Calculated properties

1. BiSbNb$_2$O$_8$ (Cm), 1/1 superlattice: r2SCAN meta-GGA threshold energy for strong absorption (10 per micrometer) 3.632 eV, reflectivity at 589 nm 20.08 %, refractive index at 589 nm 2.624, imaginary part of the refractive index at 589 nm 0.000, refractive index at 193 nm 2.051, imaginary part of the refractive index at 193 nm 1.765
2. BSe (boron monoselenide), 2D sheet, 2L, θ = 180°, Se-over-hollow registry: r2SCAN+rVV10 ionization potential (IP) 5.66 eV